Computed values

[PET-MAD-S 1.6 (machine-learned potential)] Ti4Bi3Sb (R3): transverse speed of sound in a polycrystal = 2.087 km/s, elastic Debye temperature = 250.6 K
[r2SCAN meta-GGA] Ba2SrAg3O6 (C2/m): transverse speed of sound in a polycrystal = 2.754 km/s, elastic Debye temperature = 361.5 K
[PET-MAD-S 1.6+D3(BJ) (machine-learned potential)] triclinic CuInSnTe2Se2 (P1): transverse speed of sound in a polycrystal = 1.748 km/s, elastic Debye temperature = 188.3 K
[SevenNet-0 (machine-learned potential)] rhombohedral Ba6RuOsN6O (R3): transverse speed of sound in a polycrystal = 1.488 km/s, elastic Debye temperature = 176.0 K